Simulation summary

HSE06 gives the germanium-zinc pair (Ge_Si–Zn_Si) in diamond cubic Si (charge 0, spin 1, about Cs symmetry, nucleus: Si with 1 Zn at 2.33 Å and 3 Si at 2.34 Å, 3.98 Å from the atom with the most spin) (remark: the ground state is unsure) a Voronoi spin population of the atom of 0.010 electrons, a local s-channel spin population (PAW-sphere projection) of -0.002 electrons, a net p-electron spin within the atom's projector augmented-wave sphere of 0.002 electrons and a d contribution to the site's PAW-sphere spin magnetisation of 0.004 electrons.